formula  case  method  remark  transition level above valence band of amorphous InGaZnO4 (+6/+5) [eV]
C_O + H near the interface of amorphous HfO2 on amorphous InGaZnO4  3.1 Å into the amorphous InGaZnO4 from interface 1  r2SCAN meta-GGA  one site in one model; a metastable level in HSE06; the glass itself may hold the carrier; the passivant doesn't stay bonded at the defect; includes a wider rearrangement of the stack; an unsure charge correction; its depth differs with its charge; the same calculation in HSE06 missed its lab check  0.01